DFT results

Calculations on Al₃Hf₂Ti₂ (P6/mmm, No. 191) with HISS (remark: without LO-TO splitting) yield a highest zone-center phonon of 479 cm-1.
With r2SCAN, we obtain for Ba₃Y (Fm3̄m, No. 225) a volume of 52.6 Å³/atom.
With WC, we obtain for As₂NiPdZn₂ (P4̄m2, No. 115) (+1.5% strain applied along the [100] axis) a density of states within about 0.2 eV of the Fermi level of 0.340 states/eV per atom, an energy relative to the unstrained cell of 0.316 meV/atom and a uniaxial stress, positive in tension of 0.797 GPa.
With r2SCAN, we obtain for HLiO₃Y₂ (Immm, No. 71) a formation energy of -2.84 eV/atom.